DFT results

According to r2SCAN, tetragonal Rb₂PdF₅ in P4/mmm has a net spin moment of 0.00 Bohr magnetons per atom.
At the r2SCAN level, BaW3O9 in P6/mmm shows a net spin moment of 0.04 Bohr magnetons per atom.
At the r2SCAN+U level, orthorhombic Ca₃Fe₂O₅Cl₂ in Imm2 shows a net spin moment of 0.00 Bohr magnetons per atom.
According to r2SCAN+rVV10, monoclinic Rb₂LuInBr₆ in P2₁/c has a net spin moment of 0.00 Bohr magnetons per atom.
At the PBE level, orthorhombic Na₂CaBr₄ in Cmmm shows a net spin moment of 0.00 Bohr magnetons per atom.
At the r2SCAN level, rhombohedral Rb₃W₂Br₉ in R3m shows a net spin moment of 0.00 Bohr magnetons per atom.
According to r2SCAN, tetragonal SnTcO₄ in I4₁md has a net spin moment of 0.00 Bohr magnetons per atom.
At the r2SCAN level, ZrAs in Fm-3m shows a net spin moment of 0.00 Bohr magnetons per atom.
At the PBE level, cubic GaNb₄Te₄Se₄ in F4̄3m shows a net spin moment of 0.07 Bohr magnetons per atom.
At the r2SCAN+rVV10 level, NaF2 in P21/m shows a net spin moment of 0.00 Bohr magnetons per atom.
At the PBE level, monoclinic Ni₇Si₄P₈ in C2/m shows a net spin moment of 0.00 Bohr magnetons per atom.
At the PBE level, orthorhombic lanthanum sulfochloride in Pnma shows a net spin moment of 0.00 Bohr magnetons per atom.